C jump along Ge–O–Si(IV) (substitutional Ge at one Si(IV) site) in amorphous SiO2 model A (across 31: Si–O–Si = 142°) by HSE06 => formation energy relative to the atom in crystalline Si 3.76 eV, energy change in the hop 0.700 eV
Pt hopping along Si³⁺-O-Si³⁺ at a Si(110)/SiO2 interface, model B (across 28: Si-O-Si 139°) at +0.5% strain by PET-MAD (a learned potential) => formation energy relative to the atom in crystalline Si 3.61 eV
arsenic jump along Si(IV)-O-Si(IV) in amorphous SiO2 model B (across bridge 1, Si-O-Si bond angle of 114°) by HSE06 (CP2K, on relaxed structures) => formation energy relative to the atom in crystalline Si 2.09 eV
Si diffusion step via Si(0)–Si(2+)–O at the Si(001)–SiO2 interface with roughness (entry 30, with Si–Si distance 2.35 Å and Si–O–Si angle 144°) by HSE06 => formation energy relative to the atom in crystalline Si 4.25 eV
Ge hopping along O-Si⁴⁺-O at a Si(110)/SiO2 interface, model D (around 16: Si-O-Si 129° and 152°) by r²SCAN (VASP, relaxed, arrangements: 3) => formation energy relative to the atom in crystalline Si 3.57 eV
S hopping along Si⁰-Si²⁺-O at a Si(001)/SiO2 interface, model B (entry 20: Si-Si 2.36 Å, Si-O-Si 142°) by HSE06 => formation energy relative to the atom in crystalline Si -1.20 eV
O-Al-O migration pathway of K in non-crystalline SiO2 with Al in place of Si⁴⁺ (structural model A, 137° and 138° Si-O-Si angles around site 79) by HSE06 => formation energy relative to the atom in crystalline Si -11.06 eV
antimony jump along Si(IV)-O-Si(IV) in amorphous SiO2 model A (across bridge 1, Si-O-Si bond angle of 119°) by HSE06 => formation energy relative to the atom in crystalline Si 3.41 eV, energy change in the hop -0.300 eV, migration barrier 0.29 eV
S hop in model B, entry 45 (Si(001)/SiO2 interface, path Si(0)-Si(+2)-Ge with substitutional Ge_O, r(Si-Si) = 2.33 Å, θ(Si-O-Si) = 149°) by HSE06 => formation energy relative to the atom in crystalline Si -1.29 eV, energy change in the hop -0.700 eV, migration barrier 1.67 eV
O–Si(IV)–O migration pathway of lithium at the interface between Si(001) and SiO2 (structure B strained by -1.5%, around site 28, Si–O–Si bridges of 153° and 134°) by HSE06 (VASP, on a learned potential's structure, mesh: 4) => formation energy relative to the atom in crystalline Si -0.72 eV
interfacial Se hop in Si(001)/SiO2 (model B, O-Si⁴⁺-O route around site 21, ∠Si-O-Si 150°/141°) by HSE06 => formation energy relative to the atom in crystalline Si 2.20 eV, energy change in the hop -0.990 eV, migration barrier 0.42 eV
iodine jump along Si(IV)-O-Si(IV) in amorphous SiO2 model A (across bridge 3, Si-O-Si bond angle of 123°) by HSE06 => formation energy relative to the atom in crystalline Si -1.05 eV